## Ta diffusion along the coincidence interface of Ru(0001) with N-terminated TiN(111), matched at 16:13 surface cells, rotated by 13.9°, TiN strained by 0.3% and 0.3%
RPBE results
remark: the same calculation in r2SCAN missed its lab check; an idealized interface
activation energy for diffusion along [2-1-10] (including any defect formation energy): 3.27 eV
activation energy for diffusion along [01-10] (including any defect formation energy): 3.27 eV
activation energy in the easiest direction minus the bulk value: -1.47 eV
E_a,gb(min) − E_a,bulk + ΔE_seg: -3.19 eV

## interstitial oxygen close to the interface of a-HfO2 on 1L WSe2, 0.1 Å into the monolayer WSe2 from interface 1, bonded to 1 Hf + 1 Se at charge 0, bonded to 3 Hf at charge -2
HSE06+D3(BJ) results
remark: one site in one model; one charge is only metastable; includes a wider rearrangement of the stack; the defect moves or rebonds away from this site; not converged with the cell's size; its depth differs with its charge; this method missed its lab check; includes rebonding
mass-weighted atomic displacement on charge capture or emission, ΔQ (0/-2): 31.4 amu^½ Å

## reaction Ti(N(CH3)2)3(Cp)* → Ti(cyclo[CCHCHCHCH])(N(CH3)2)3* + H* on Si-terminated C54-TiSi2(111) precovered with 2.8 (Cp) per nm², simulation cell of 1.82 nm² in the surface plane
harmonic transition-state theory on RPBE//rev-vdW-DF2 results
remark: may be too fast, as any rise to the separated fragments isn't counted
log10 of the reactive sticking probability at 300 °C, assuming no blocking by the layer: -38.8

## reaction Cu(hfac)(vtms)* → Cu(CF3C(O)CC(CF3)O)(vtms)* + H* on Al-terminated θ-CuAl2(001) precovered with 15.9 Al per nm², 1.83 nm² cell, hfac: hexafluoroacetylacetonate, vtms: vinyltrimethylsilane, SiC5H12
optB88-vdW//rev-vdW-DF2 results
remark: the same calculation in rev-vdW-DF2 missed its lab check on clean surfaces' barriers; the barrier may be far too high, as the path may not begin at the reactant's lowest pose
transition-state energy relative to the gas-phase reactant: -0.74 eV

## otherwise H-covered 4H-SiC(000-1), reaction Al(CH3)3(g) → Al(CH3)2* + CH3* (dissociative adsorption) at two neighbouring top atoms (bare C and bare C), 0.98 nm² cell
RPBE//r2SCAN+rVV10 results
remark: not checked against measurements; its electronic state is in doubt
adsorption energy before reaction (negative if bound): -0.03 eV

## the reaction CHCHCCH(O)CH2CH2CC* → CCHCCH(O)CH2CH2CC* + H* on Ir(100)
optB88-vdW//rev-vdW-DF2 results
remark: not checked against measurements
surface reaction energy ΔE, each adsorbate in its own cell: 0.38 eV

## breakdown of CH3OH* into CH3* and OH* on an Mo(110) surface carrying a preadsorbed I layer of 6.2 atoms per nm², simulation cell of 1.12 nm² in the surface plane
RPBE//rev-vdW-DF2 results
remark: only an estimate, as no saddle converged
reverse barrier referenced to the products adsorbed separately: 1.95 eV
transition-state energy relative to the gas-phase reactant: 1.46 eV
transition-state destabilisation relative to the clean surface, both energies referenced to the gas (positive = less stable): 0.48 eV

## amorphous mixed oxide of indium, gallium and zinc in the atomic proportions 4:1:1, O atom (of a hydroxyl; neighbours Ga at 2.05 Å (which has 6 O), In at 2.26 Å (5 O), In at 2.34 Å (6 O); H at 0.991 Å; 0.99 Å from the defect) at interstitial H (charge +1; as a hydroxyl; nearest metals Ga at 2.7 Å, In at 2.7 Å, In at 2.8 Å, In at 2.9 Å and In at 3.0 Å), 1 eV broadening, energies calibrated against the measured ZnO peak
LAK with a full core hole on r2SCAN geometries results
remark: not checked against measurements; a learned potential made the glass; includes a lasting rearrangement of the glass
O K-edge XANES peak height (absolute cross section, peak 1 of 4): 0.97 Mb
O K-edge XANES peak height (absolute cross section, 2nd of 4 peaks): 1.08 Mb
maximum cross-section of the 3rd of 4 peaks in the O K-edge absorption spectrum: 0.89 Mb
σ_peak (O K-edge, peak 4 of 4): 0.81 Mb

## Al(CH3CH(CH3)O)(CH3)2 + CH3CH2OH → Al(CH3CH(CH3)O)(CH3CH2O)(CH3) + CH4 (gas phase)
ωB97X-D3(BJ) results
length of the reacting Al–C bond in the first reactant: 1.95 Å
Mayer's bond order for the reacting aluminum-carbon bond in the first-listed reactant: 1.08
Hirshfeld partial charge on the Al atom of the first reactant: 0.61 e
H–O bond length (reacting bond, second reactant): 0.96 Å
Mayer bond order of the second reactant's reacting hydrogen–oxygen bond: 0.98

## the reaction HI* → H* + I* on Si-terminated Mo3Si(110) precovered with 6.7 I per nm², 1.35 nm² cell
optB88-vdW//rev-vdW-DF2 results
remark: not checked against measurements
surface reaction energy ΔE, each adsorbate in its own cell: -0.12 eV

## interstitial H near the interface of SiO2 on relaxed Si0.75Ge0.25(001), depth 0.2 Å in Si0.75Ge0.25 (interface 1), 2-fold Si coordination for q = +1, 1-fold for q = -1
HISS results
remark: one site in one model; its depth differs with its charge; the same calculation in HSE06 missed its lab check
effective U for charge state 0: -0.29 eV

## niobium metal (space group Im-3m), vacancy-mediated migration of lanthanum, substitutional on the Nb site, paired with V_Nb
r2SCAN meta-GGA results
net atomic charge of La from Bader analysis, lowest-energy state: 0.47 e
μ(La) in the lowest-energy state: 0 Bohr magnetons
ground-state relaxation volume: 1.0 Å3
shortest La-Nb distance in the lowest-energy state: 2.83 Å

## amorphous mixed oxide of indium, gallium and zinc in the atomic proportions 1:3:6, Zn atom (bonded to 4 O; 3.77 Å from the defect) at an O vacancy holding one H (charge +1; as H on metal; the missing O was bonded to 1 Ga and 2 Zn; nearest metals Zn at 1.8 Å, Ga at 1.8 Å, Ga at 2.8 Å, Zn at 2.9 Å and Zn at 3.4 Å)
HSE06 on r2SCAN geometries results
remark: such values missed their lab check; a learned potential made the glass
⁶⁷Zn quadrupole coupling constant (C_Q): -19.6 MHz

## low-density a-InGaZnO4 (ρ = 5.53 g/cm³), O atom (bonded to 1 Ga and 2 Zn; to 1 Ga and 3 Zn without the defect; 1.83 Å from the defect) at interstitial H (charge +1; as a hydroxyl; nearest metals Ga at 2.3 Å, Zn at 2.4 Å, Zn at 2.5 Å, Zn at 2.5 Å and Ga at 2.9 Å)
HSE06 on r2SCAN geometries results
remark: such values missed their lab check; a learned potential made the glass
¹⁷O quadrupolar coupling constant C_Q: 5.09 MHz

## Si dangling bond with three Si back-bonds in the near-interface region of Si(001) covered by Al2O3, 0.5 Å into the Si from interface 2, the lower (001) face of Si against Al2O3, total charge 0, reaction: Si-H + H2O → Si-OH + H2
r2SCAN + transition-state theory with a kT/h prefactor results
remark: one path at one site in one model; the reactants have a lower arrangement; not checked against measurements
log10(k_f/s⁻¹) with zero-point energy correction at 125 °C: -7.3
log10(k_f/s⁻¹) with zero-point energy correction at 400 °C: 1.2

## clean Cu2O(111) slab, surface Cu atom (bonded to O, and to N of the adsorbate; 0.4 Å below the adsorbate-free surface's top heavy atom) beside reacted SiH3(NiPr2) (split into C6H16NSi (on Cu and O) and H (on Cu)), coverage 0.81 × 10¹⁴ cm⁻²
PBEsol ΔSCF on r2SCAN+rVV10 geometries results
remark: its lab check passed, but had no case like this; another termination may be more stable; the surface is metastable, as it has a lower form; includes a rearrangement of the slab; its calibration, in a metal, may not carry over; other products may be lower; less sure for a transition metal in a compound
Cu 2p3/2 BE (vs. E_vac of the adsorbate-free surface, one-point calibration to experiment): 937.87 eV